Q: What does HSE06 give for Mg on Al's site next to Si on Al's site in theta-Al2O3 [C2/m] (charge +1, spin 1/2, on the Al site with 4 O at a mean 1.77 Å and the Al site with 6 O at a mean 1.93 Å, about C1 symmetry, nucleus: O with 2 Al at 1.83 to 1.96 Å and 1 Mg at 2.12 Å, with the most spin) (remark: HSE06, which gave the structure, may spread the hole too far)?
A: The net p spin on the atom (in its PAW sphere) is 0.642 electrons.